hybrid DFT (HSE06) gives RhAg5 (P4/mmm) an atomic volume of 17 Å³ per atom.
hybrid DFT (HSE06) gives HfZrMoIr (F-43m) an atomic volume of 18 Å³ per atom.
hybrid DFT (HSE06) predicts that double perovskite Sr2AlTaO6 (Fm-3m) (10 GPa) has an atomic volume of 11 Å³ per atom.
DFT (r2SCAN) gives PtZn2 (I4/mmm) an atomic volume of 14 Å³ per atom.
PET-OMat-S (machine-learned potential) gives TaNbSi2As2 (P4mm) an atomic volume of 16 Å³ per atom.
r²SCAN+D3(BJ) gives Zr2S3Se (Pm) an atomic volume of 23 Å³ per atom.
DFT (r2SCAN) predicts that TaNbB4 (Pmmm) (1 + 1 superlattice) has an atomic volume of 9 Å³ per atom.
DFT (r2SCAN) predicts that LiPbAs (P4/nmm) has an atomic volume of 22 Å³ per atom.